At the r2SCAN+rVV10 level, a surface O atom (bonded to 3 Hf, and to Zr of the adsorbate; 0.6 Å below the adsorbate-free surface's top heavy atom) beside the adsorbed product of the step ZrCp(NMe2)3 → Zr(C5H5)(NMe2)2* + NMe2* on clean (-111) face of HfO2 in the monoclinic phase (adsorbed at a surface density of 0.76 × 10¹⁴ per cm²) (remark: the product may have lower forms) shows a shortest O-Hf bond distance of 2.14 angstrom, a length of the longest oxygen–hafnium bond of 2.37 angstrom and an O–Zr bond length to the adsorbate of 2.29 angstrom.